Q: What does r2SCAN give for WNi5Rh2 (space group C2/m)?
A: The NN Ni–Ni separation is 2.52 angstrom, the nearest-neighbour bond length d(Ni–Rh) is 2.54 angstrom and the nearest-neighbour bond length d(W–Rh) is 2.56 angstrom.

Q: What does HSE06 give for Fe2(NH3)10OCl4·8NH3 (space group P-1)?
A: The magnitude of the largest Fe magnetic moment within atomic spheres is 3.78 μB.

Task: estimate the r2SCAN result for CaCd4 (space group Immm).
Answer: unscreened Drude ħω_p 5.83 eV, minimum unscreened ħω_p over polarizations 4.75 eV, energy of the lowest-lying plasmon 8.50 eV, plasmonic figure of merit −ε′/ε″ at 633 nm 0.59, solar absorptance at zero transmittance 30 % and daylight transmission at 10 nm thickness 24 %

Task: estimate the r2SCAN result for Sc4CoNi2Pt (space group R-3m).
Answer: single-crystal elastic constant C11 194 GPa, single-crystal elastic constant C12 80.7 GPa, single-crystal elastic constant C13 76.6 GPa, single-crystal elastic constant C33 195 GPa, single-crystal elastic constant C44 58.7 GPa and single-crystal elastic constant C14 -2.6 GPa

Q: What does r2SCAN+rVV10 give for Tl2Bi8S13 (space group C2/m)?
A: The nearest-neighbour bond length d(Bi–S) is 2.60 angstrom and the nearest-neighbour bond length d(Tl–S) is 3.10 angstrom.

Task: estimate the r2SCAN result for La2Pt2Ga (space group Cmmm).
Answer: formation energy -1.10 eV atom⁻¹

Task: estimate the r2SCAN+SOC result for β-Li2TiO3 (space group C2/c).
Answer: valence-band spin splitting 0.00 meV, valence-band spin-splitting constant 0.00 eV Å, CB spin splitting 0.00 meV and spin-splitting parameter α of the conduction band 0.00 eV Å

Q: What does r2SCAN+rVV10 shifted to the HSE06 gap give for AsCl11 (space group P-1)?
A: The refractive index in the long-wavelength limit is 2.18, the clamped-ion dielectric permittivity ε(∞) is 4.75, the 589 nm refractive index is 2.36, the Δn (long-wavelength limit) is 0.786, the optical anisotropy Δn (589 nm) is 1.004 and the threshold energy for direct absorption of 1 per micrometer is 2.62 eV.

Task: estimate the HSE06 result for RuRh2 (space group I4/mmm).
Answer: theoretical bandgap 0.00 eV

Q: What does r2SCAN give for Gd2Ni2In (space group Cmmm)?
A: The Gd-5d N(EF) per eV per Gd atom is 0.58, the Gd-4f N(EF) per eV per Gd atom is 0.034, the Ni-3d N(EF) per eV per Ni atom is 0.43, the In-5s N(EF) per eV per In atom is 0.043 and the In-5p N(EF) per eV per In atom is 0.46.

Q: What does r2SCAN+rVV10 give for Sn4AsTe2Se (space group P2/m) (remark: metallic, and in good metals electrons carry most of the heat)?
A: The B/G ratio is 2.08, the longitudinal wave speed cL is 3.72 km/s, the vt is 2.01 km/s, the average sound velocity is 2.25 km/s, the characteristic Debye temperature Θ is 220 K and the κL,min is 0.47 W/(m K).

Task: estimate the r2SCAN+U+rVV10 shifted to the HSE06 gap result for FeAl2I8 (space group C2/m).
Answer: threshold energy for direct absorption of 1 per micrometer 3.34 eV, theoretical absorption threshold measured from the band-gap energy 0.06 eV, threshold energy for direct absorption of 10 per micrometer 3.67 eV, coefficient of direct absorption for 589 nm light 0.00 per μm and photovoltaic efficiency limit of a 0.5 μm film from direct optical transitions 2.0 %